## MnCo3Al4 [P4/mmm], (110) surface, 8.0 Å film
WC results
DOS near E_F (about ±0.2 eV): 0.676 states/eV per atom
DOS spin polarization near E_F: -11.58 %
maximum atom-resolved spin moment: 3.033 μ_B

## CdSn2S3 [Imm2, No. 44], V_S^{0} (4-fold site), 30-atom host supercell
r2SCAN results
calculated largest eigenvalue gap in the neighborhood of the Fermi level: 0.945 eV
calculated gap between the highest occupied and lowest unoccupied levels: 0.945 eV

## Cd5SSe2Te2 [Cm, No. 8]
HSE06 results
lattice parameter a: 14.66 Å
lattice parameter b: 4.433 Å
unit-cell edge length c: 10.85 Å
ρ_calc: 5.467 g/cm3
average nearest-neighbor distance: 2.656 Å
∠(a, c) of the conventional cell: 119.7 degrees

## Pt3GeBi5, (10-10) surface slab, ~11 Å thick, indexed on the ordered crystal's axes, outermost Bi replaced by Sb
LDA results
remark: doubtful
DOS near E_F (about ±0.2 eV): 0.617 states/eV per atom

## Sr3CaZn4O8 [Pm, No. 6]
MACE-MPA-0 (machine-learned potential) results
arithmetic mean of the Voigt and Reuss shear moduli: 49.04 GPa
E_Hill: 123.2 GPa
frequency of the highest optical mode at Γ in the computed cell: 581.6 cm-1
alloy formation enthalpy from the Pnma parent compounds SrZnO2 and CaZnO2: 7.881 meV/atom
Poisson's ratio ν_H in the Hill approximation: 0.257
polycrystalline longitudinal sound velocity: 5.376 km/s

## La3Ni4Si2 (010) [C2/m, No. 12], 8.0 Å thick layer
SevenNet-0 (machine-learned potential) results
surface energy: 1.07 J/m2

## Zr2AgAl2 [P4/mbm, No. 127], Ag_Zr^{0}, 40-atom cell, chemical potentials of the pure elements
r²SCAN+rVV10 results
formation enthalpy: 1.85 eV

## B2 GdCu (110), 12.2 Å thick layer
HSE06 results
DOS near E_F (about ±0.2 eV): 0.694 states/eV per atom
DOS spin polarization near E_F: 15.69 %
maximum atom-resolved spin moment: 7.335 μ_B

## Ta3Zn2N [P4132, No. 213], P_N, site fraction 1/4
LDA results
remark: doubtful: it includes the strain energy of another functional's geometry
substitutional energy: 3.34 eV

## Ca2BiSbO6 [R-3], Sn substituting for Sb, 1 in 4
r2SCAN results
lattice parameter a: 5.862 Å
unit-cell edge length c: 14.16 Å
mean dopant–neighbour distance over the 6 closest atoms: 2.063 Å
relative change in volume per atom: -0.185 %

## SrCaSSe [R3m, No. 160], V_S^{0}, 28-atom cell, chemical potentials of the pure elements
r2SCAN results
formation enthalpy: 5.40 eV

## HfTiRu6C [F-43m, No. 216]
MS-B86bl results
DOS near E_F (about ±0.4 eV): 0.945 states/eV per atom
alloy formation enthalpy from the Fm-3m parent compounds Hf2Ru6C and Ti2Ru6C: 8.714 meV/atom